Within r²SCAN, the oxygen vacancy complexed with NH in the vicinity of the SiO2/InGaZnO4 interface (both amorphous, model 2) (0.5 Å into the a-InGaZnO4 from interface 2) (remark: one site in one model; the defect moves or rebonds away from this site; a lower structure may be missing; not checked against measurements) is found to have a binding energy with respect to the gas-phase NH radical (positive when bound) for a Fermi level in the middle of the amorphous InGaZnO4 band gap of 2.85 eV and a BE w.r.t. free NH radical (EF at amorphous InGaZnO4 CB minimum, positive = bound) of 4.36 eV.